crystal & space group & functional & remark & formation energy per atom [eV/atom] \\
\hline
AlNb$_2$O$_8$Sc & P2 & revTPSS & doubtful: it includes the strain energy of another functional's geometry & -2.80 \\
Sn2Zn2SSe3 & R3m & MACE-MPA-0 (machine-learned potential) & - & -0.49 \\
Mo2Sn3Si & Fmm2 & PET-OMat-S (machine-learned potential) & - & 0.08 \\
AlB2-type BaGa2 & P6/mmm & PET-OMat-S (machine-learned potential) & - & -0.45 \\
BaIr2O6 & P-31m & DFT-LDA & - & -1.61 \\
Cd$_2$HgMgS$_4$ & Pmm2 & r²SCAN+D3(BJ)+SOC & - & -0.92 \\
HfN$_2$Sr & P4/nmm & optB88-vdW & - & -1.76 \\
Br$_2$Cs$_2$ORb$_2$ & I4/mmm & GGA-PBEsol & - & -1.48 \\
RbNaMg2As2 & P4mm & DFT-LDA & - & -0.65 \\
AsAu$_3$KNa$_2$Sb & R3m & WC & - & -0.39 \\
CuLa$_2$Pd & Amm2 & DFT-LDA & - & -0.43 \\
Rh6CuNiAl4 & I4/mmm & MACE-MPA-0 (machine-learned potential) & - & -0.71 \\
F$_{10}$HgIn$_2$Zn & P-1 & GGA-PBEsol & - & -2.16 \\
Li$_2$O$_4$Pd$_3$ & Immm & GGA-PBEsol & - & -0.97 \\
F$_5$KNa$_4$ & R-3m & r²SCAN+SOC & - & -2.92 \\
CaTi2Ir2 & I4/mmm & GGA-PBEsol & - & -0.66 \\
B$_4$TaY & P6/mmm & SCAN & - & -0.74 \\
Al$_2$N$_5$PSi$_2$Sr$_2$ & P1 & vdW-DF2 & doubtful: it includes the strain energy of another functional's geometry & -1.27 \\
Au$_2$Ti$_3$Zr$_3$ & R32 & rev-vdW-DF2 & doubtful: it includes the strain energy of another functional's geometry & -0.39 \\
LaNiGe & I41md & GGA-PBEsol & - & -0.74 \\
CdPbSe$_2$Sn$_2$Te$_2$ & Pmmm & DFT-LDA & - & -0.31 \\
Hg$_2$MgSe$_3$ & Cmc2$_1$ & HSE & - & -0.67 \\
HfHg$_3$N$_6$Ti$_2$ & C2/m & PET-OMat-S (machine-learned potential) & - & -0.50 \\
Ca$_2$NaOSb & P4/mmm & WC & - & -1.77 \\